Calculated properties

formula	case	method	remark	E_a from the adsorbed state [eV]	TS energy relative to separated reactants [eV]	reverse barrier from the adsorbed products [eV]
β-phase Si3N4(0001) with mixed surface termination, 6.0 OH plus 6.0 NH per nm²	etch step (*N)2(*NH)SiF + HF(g) + H2O(g) → (*N)(*NH)SiF2 + *NH + H2O(g) (HF breaking the Si-N back bond (to *N), with H2O as the proton's relay), 1.50 nm² cell	r2SCAN+rVV10	this method missed its lab check on barriers; the surface is metastable, as it has a lower form	1.20	0.01	0.69